Computed values

When hexagonal Co (P6₃/mmc) (equitriaxial tensile stress state) is calculated with PBEsol (remark: past the first instability in PBEsol), the smallest cobalt–cobalt separation at maximum stress between atoms that were neighbours at zero strain is 2.79 Å and the d_max(Co–Co) at peak stress over the neighbour pairs of the undeformed lattice is 2.80 Å.